Simulation summary

Task: estimate the RPBE+D4 result for C diffusion along the coincidence interface of Ir(111) with two sheets of graphene (matched at 13:16 surface cells, rotated by 13.9°, graphene strained by -0.5% and -0.5%) (remark: the same calculation in r2SCAN missed its lab check; an idealized interface).
Answer: segregation energy from its most stable site in bulk Ir (negative if bound) -2.21 eV